DFT results

Cs2TaI6(1 1 1) slab (Fm-3m), 6.6 Å thick | optPBE-vdW | DOS near EF (about ±0.2 eV): 1.263 states/eV per atom
LaRuIrGa2 (I-4m2) | vdW-DF-cx | DOS near EF (about ±0.2 eV): 0.432 states/eV per atom
TiWO3(1 0 0) slab (C2/m), 10.4 Å thick | r2SCAN+D3(BJ) | DOS near EF (about ±0.2 eV): 0.503 states/eV per atom
Y2CuAs2 (P63/mmc) | PBEsol (remark: doubtful) | DOS near EF (about ±0.2 eV): 0.344 states/eV per atom
Ir5InGa4 (P4/mmm), (110) surface, 8.5 Å film | r2SCAN+D3(BJ) | DOS near EF (about ±0.2 eV): 0.422 states/eV per atom
ditantalum nitride(10-11) slab (P-31m), 10.0 Å thick | r2SCAN | DOS near EF (about ±0.2 eV): 0.567 states/eV per atom
CaMg2Cu2 (Cmc21), (010) surface, 9.0 Å film | PBEsol (remark: doubtful) | DOS near EF (about ±0.2 eV): 0.540 states/eV per atom
ScTiN (Pnma), (100) surface, 8.0 Å film | MS-PBEl (remark: doubtful: the cells may differ in a second way, such as a distortion that only some of them made, so their differences needn't come from the stated change) | DOS near EF (about ±0.2 eV): 0.830 states/eV per atom
RhPd5(0 1 0) slab (Cmmm), 17.4 Å thick | HSE06 | DOS near EF (about ±0.2 eV): 1.034 states/eV per atom
HfRuPdGa (I-4m2), (100) surface, 6.3 Å film | PBEsol | DOS near EF (about ±0.2 eV): 0.742 states/eV per atom
TiPd(1 1 0) slab (P4/mmm), 3.9 Å thick | r2SCAN | DOS near EF (about ±0.2 eV): 1.653 states/eV per atom
Hf3WC4 (C2/m), (010) surface, 6.4 Å film | PBEsol | DOS near EF (about ±0.2 eV): 0.396 states/eV per atom
ZrTiSi (P4/nmm) | r2SCAN | DOS near EF (about ±0.2 eV): 0.825 states/eV per atom
AgAl(1 0 0) slab (P4/mmm), 4.3 Å thick | r2SCAN | DOS near EF (about ±0.2 eV): 0.357 states/eV per atom
SrAl(11-20) slab (R-3m), 8.9 Å thick | r2SCAN | DOS near EF (about ±0.2 eV): 0.984 states/eV per atom
hexagonal Ni3In(10-10) slab, 9.1 Å thick | PBEsol | DOS near EF (about ±0.2 eV): 1.074 states/eV per atom | electron spin polarization in an energy window around EF: -41.98 % | largest local magnetic moment (spin contribution): 0.355 μB